Simulation summary

At the GGA-PBEsol level, a neutral Cl vacancy defect ($\mathrm{v_{Cl}}$) (next to 2 Gd) in Gd$_{2}$SCl$_{4}$ (C2/c, no. 15) (28-atom cell, from the pure elements) shows a formation energy of 2.98 eV.
At the DFT-LDA level, the (001) surface of RbAu2PSe4 (I222) (13.1 Å film) shows an electron affinity of 4.14 eV.
According to r²SCAN, Mn replacing Ni ($\mathrm{Mn_{Ni}}$) in Ti$_{2}$NiB$_{2}$ (P4/mbm, no. 127) (1 in 8) has a density of states within about 0.4 eV of the Fermi level of 0.576 states/eV per atom.
According to sX-LDA, the (001) surface of PtPS (P213) (5.8 Å film) (remark: doubtful: this k-mesh is coarse for a metal) has a work function of 5.31 eV.
According to r2SCAN+rVV10, Zr$_{2}$In (C2/m, no. 12) has a formation energy of -0.32 eV/atom.
At the optB86b-vdW level, a neutral As-on-Sb antisite ($\mathrm{As_{Sb}}$) in Al$_{5}$P$_{2}$AsSb$_{2}$ (Imm2, no. 44) (70-atom cell, from the pure elements) (remark: doubtful: it includes the strain energy of another functional's geometry) shows a formation energy of -0.82 eV.
At the r²SCAN level, Cr substituting for Pt in Bi2Pt2O7 (Fd-3m) (1 in 8) shows a lattice constant a of 10.39 Å, a mean distance from the doped site to its 6 nearest neighbours of 1.987 Å and a change in volume per atom of -1.008 %.
According to DFT-LDA, a neutral Rh-on-Sn antisite ($\mathrm{Rh_{Sn}}$) in YRh$_{3}$Sn$_{2}$ (P6mm, no. 183) (36-atom cell) has a density of states within about 0.4 eV of the Fermi level of 0.537 states/eV per atom.
At the DFT-LDA level, a neutral La vacancy defect ($\mathrm{v_{La}}$) (next to 3 As and 3 Sb) in La$_{6}$Sb$_{3}$As$_{2}$Te (C2/m, no. 12) (36-atom cell, from the pure elements) (remark: doubtful: it includes the strain energy of another functional's geometry) shows a formation energy of 5.31 eV.
At the PET-OMAD-S (machine-learned potential) level, TiRuRhAl (F$\bar{4}$3m, no. 216) shows a volume of 13.6 Å³/atom.
At the vdW-DF2 level, Sn replacing Ni ($\mathrm{Sn_{Ni}}$) in InNiO$_{3}$ (R3c, no. 161) (1 in 8) shows a largest spin moment on one atom of 1.218 μB.
According to HSE, a (110) film of Sc3RuAg2 (about 9 Å thick (on the ordered crystal's own axes), with Cd for the outermost Ag) has a calculated band gap of 0.00 eV.
At the DFT-LDA level, Cs2NaCrF6 (Fm-3m) shows a calculated widest gap near the Fermi level of 1.938 eV and a calculated gap between filled and empty levels of 1.938 eV.
At the r2SCAN+D4 level, Na replacing Li ($\mathrm{Na_{Li}}$) (9-fold site) in LiP (P2$_{1}$/c, no. 14) (1 in 32) shows a calculated widest gap near the Fermi level of 1.083 eV and a calculated gap between filled and empty levels of 1.083 eV.
According to r²SCAN, the (0001) surface of BaMo3Te3 (P63/m) (9.1 Å film) has a density of states within about 0.2 eV of the Fermi level of 0.386 states/eV per atom.
According to PET-MAD-S 1.6 (machine-learned potential), the (10$\bar{1}$0) face of ZrPo (P6$_{3}$/mmc, no. 194) (16.3 Å film) has a surface energy of 0.55 J/m2.
At the DFT-LDA level, a 2D sheet of Ti$_{2}$TeSe$_{6}$ (C2/m, no. 12) (3 layers) shows an ionization potential of 5.57 eV.
According to PET-OMat-S+D3(BJ) (machine-learned potential), MgMnSe2 (P-4m2) has a volume of 25.1 Å³/atom.
According to GGA-PBEsol, the (11$\bar{2}$0) face of BaTiSe$_{3}$ (P3m1, no. 156) (9.0 Å film) has a surface energy of 0.06 J/m2.
According to rev-vdW-DF2, the (110) face of Sr$_{5}$CaZn$_{4}$ (P4/mmm, no. 123) (10.9 Å film) (remark: doubtful: it includes the strain energy of another functional's geometry) has a surface energy of 0.59 J/m2.
At the DFT-LDA level, the (110) surface of Sc2HfCu (P4/mmm) (8.9 Å film) (remark: doubtful: it includes the strain energy of another functional's geometry) shows a surface energy of 1.60 J/m2.
At the GGA-PBEsol level, neutral Li in an interstitial position ($\mathrm{Li_{i}}$) in Ga$_{7}$P$_{4}$AsSb$_{2}$ (Cm, no. 8) (28-atom cell, from the pure elements) (remark: doubtful: it relaxed to a cell whose proportions differ from the given one's by over 8%) shows a formation energy of 0.26 eV.
According to rev-vdW-DF2, a sheet of SnGeS2Se2 (P21/m) (2 layers) has a hole mass (harmonic mean over directions) of 0.407 m_e.
According to MS0, VNi (Pnma, no. 62) has a density of states within about 0.4 eV of the Fermi level of 0.925 states/eV per atom.